Computed values

With DFT-r2SCAN, we obtain for La2Cu3ZnAl4 (P-4m2) an elastic constant (C11) of 164 GPa, an elastic constant (C12) of 30.4 GPa, an elastic constant (C13) of 68.1 GPa, an elastic constant (C33) of 121 GPa, an elastic constant (C44) of 52.3 GPa and an elastic constant (C66) of 39.2 GPa. With DFT-r2SCAN, we obtain for Ba2CaAg2 (P4/mbm) an elastic constant (C11) of 30.5 GPa, an elastic constant (C12) of 16.4 GPa, an elastic constant (C13) of 19.3 GPa, an elastic constant (C33) of 34.3 GPa, an elastic constant (C44) of 15.4 GPa and an elastic constant (C66) of 12.9 GPa. With r2SCAN+rVV10, we obtain for LaGaSe3 (C2/m) an elastic constant (C44) of 31.9 GPa, an elastic constant (C55) of 40.0 GPa, an elastic constant (C66) of 20.0 GPa, an elastic constant (C15) of 14.5 GPa, an elastic constant (C25) of 3.9 GPa and an elastic constant (C35) of 12.8 GPa. With DFT-r2SCAN, we obtain for SrB4O6F2 (P-1) an elastic constant (C45) of 0.0 GPa, an elastic constant (C46) of 0.6 GPa and an elastic constant (C56) of -1.5 GPa.